First-principles data

compound, symmetry, theory, result
ordered Zr0.5Ti0.5B2, P6/mmm, r2SCAN meta-GGA, net magnetic moment μ 0.00 μB/atom
Mn2VO7P, Cm, r2SCAN+U, calculated band gap E_g 1.61 eV